First-principles data

## N on O's site with added H near the interface of amorphous SiO2 on amorphous InGaZnO4, 1.1 Å into the amorphous InGaZnO4 from interface 2
r²SCAN results
remark: one site in one model; one charge is only metastable; the glass itself may hold the carrier; the same calculation in HSE06 missed its lab check
(+1/0) charge transition level above the a-InGaZnO₄ VBM: -0.44 eV